First-principles data

CsSrBr3 (cesium strontium bromide) in R3c, No. 161, (11-20) slab, 4.2 Å film by HSE -> E_vac − E_CBM 1.97 eV